Computed values

According to r2SCAN+rVV10, an Si2=N• dangling bond near the Si3N4/Si(001) interface (3.0 Å into the amorphous Si3N4 from interface 1, total charge 0, reaction: N-H + H′2 → N-H′ + HH′) (remark: one path at one site in one model; the products have a lower arrangement; not checked against measurements) has a final-state energy minus the summed energies of the separate neutral passivated site and gas-phase H2 molecule of 0.62 eV.

According to HSE06+D3(BJ), an O dangling bond (backed by two Hf) near the interface of amorphous HfO2 on monolayer WSe2 (1.2 Å into the amorphous HfO2 from interface 2, total charge 0, reaction: O-H + H′2 → O-H′ + HH′) (remark: one path at one site in one model; an end point may not be fully relaxed; not checked against measurements) has a final-state energy minus the summed energies of the separate neutral passivated site and gas-phase H2 molecule of 0.15 eV.